Simulation summary

r2SCAN+rVV10 gives cubic CdIn2Mg (F-43m) a density of 6.45 g/cm³, an energy above competing phases of 113 meV/atom, a cohesive energy of 2.07 eV/atom and a states at Fermi level of 0.39 per eV per atom.